ordered In0.6Al0.4P (space group R3m) by DFT (PBEsol) → volume 23.3 Å3/atom
Tl2SnPbI6 (space group P4/m) by PET-OMAD-S (machine-learned potential) → second-order elastic constant C11 22.63 GPa, second-order elastic constant C12 24.41 GPa, second-order elastic constant C13 7.42 GPa, second-order elastic constant C33 55.53 GPa, second-order elastic constant C44 4.97 GPa
WHfSe4 (space group Pmn21) by rev-vdW-DF2 → volume 22.4 Å3/atom
CoNi4Cu5 (space group P-6m2) by DFT (PBEsol) → spin polarization P close to the Fermi level -24.34 %, maximum site-projected spin moment 1.601 μB
ordered Sc0.5Al0.5N (space group C2/m), -3% [001] uniaxial strain, lateral dimensions fixed by PET-OMat-S (machine-learned potential) → energy difference ΔE with respect to the unstrained lattice 12.08 meV/atom, uniaxial normal stress (compression negative) -13.14 GPa
ordered MoSSe0.25Te0.75 (space group Pm), biaxially strained by +1% in the (001) plane, cell otherwise fixed by r2SCAN+D3(BJ) → average nearest-neighbor distance 2.492 angstrom, min. Se–1NN distance 2.547 angstrom, largest Se–ligand distance in the first coordination shell 2.553 angstrom
TiNb (space group R-3m), at p = 2.5 GPa by DFT (PBE) → unit-cell parameter a 2.928 angstrom, c lattice constant 14.28 angstrom, crystallographic density D_x 6.615 g/cm3, average nearest-neighbor distance 2.919 angstrom, min. Ti–1NN distance 2.919 angstrom, largest Ti–ligand distance in the first coordination shell 2.928 angstrom
CdInAlO4 (space group R3m), +4.5% shear strain between [11-20] and [0001] by mBJ → computed bandgap 2.54 eV
gamma-GaSe (space group R3m), biaxial ε_∥ = -1.2%, (0001) plane by PET-OMAD-S+D3(BJ) (machine-learned potential) (remark: without LO-TO splitting) → highest-frequency Γ mode without LO–TO splitting 312 1/cm; vs experimental value: unstrained GaSe (γ, R3m): highest zone-centre phonon 307.4 cm⁻¹ (single crystal, 298 K, A1 mode, Raman scattering)
zinc-blende TiC (space group F-43m) by PET-OMat-S (machine-learned potential) → aggregate compressional wave velocity V_P 7.778 km/s, v_t (polycrystal) 3.674 km/s, Debye temperature Θ_D from the average sound velocity 519.8 K; vs experimental value: TiC (Fm-3m): longitudinal speed of sound 10.09 km/s (ceramic, 96% dense, pulse-echo ultrasonic), transverse speed of sound 6.1 km/s (ceramic, 96% dense, pulse-echo ultrasonic), Debye temperature 860 K (calorimetric)
BiSb3Se3Te3, two-dimensional (2D) nanosheet, +2% in-plane uniaxial strain perpendicular to the shortest lattice vector by PBE+D3(BJ) → energy difference ΔE with respect to the unstrained lattice 2.199 meV/atom, uniaxial stress (tension positive) 1.134 N/m
VSeTe (space group P-6m2), biaxial ε_∥ = -3.6%, (0001) plane by rev-vdW-DF2 → volume 21.5 Å3/atom